DFT results

Crystal  System  Functional  Remark  Shortest bond from adsorbate B to surface Ir [Å]  Shortest bond from adsorbate H to surface Ir [Å]  Largest change in B-H bond length on adsorption [Å]
BH3 on the bare iridium (111) surface  undissociated, 0.98 molecules/nm²  r²SCAN+rVV10  at best metastable, as a reacted form is lower in r2SCAN+rVV10  2.12  1.80  0.152